## Hf<sub>2</sub>NbTe<sub>6</sub> [P-31m, trigonal]
HISS results
calculated band-gap energy: 0.0 eV

## Y<sub>2</sub>CuZnP<sub>2</sub>O<sub>2</sub> [P-4m2, tetragonal], on the lattice of Y2CuZnAs2O2
HSE results
calculated band-gap energy: 0.0 eV

## RbTaSICl<sub>3</sub> [P1, triclinic]
DD-RSH-CAM results
calculated band-gap energy: 4.0 eV

## Au6Bi3Te2Se [Cm], on the lattice of Au6Sb3Te2Se
GGA-PBEsol results
calculated band-gap energy: 0.0 eV